Calculations on the (111) surface of MgTiGa2 (P4/mmm) with r²SCAN (remark: on (111), next to Ti) yield a DFT-r2SCAN reaction barrier for CH₄ dissociation starting from the free molecule and clean surface of 1.002 eV and a CH₄ dissociation TS energy (r2SCAN) of 1.00 eV.